SiMe3(NMe2) adsorbed on AlN(10-10), with one F on each top Al and one H on each top N, coverage 1.08 per nm², intact by r²SCAN+rVV10 → shortest nonbonded distance from adsorbate H to surface F 2.44 Å, largest change in Si-C bond length on adsorption 0.014 Å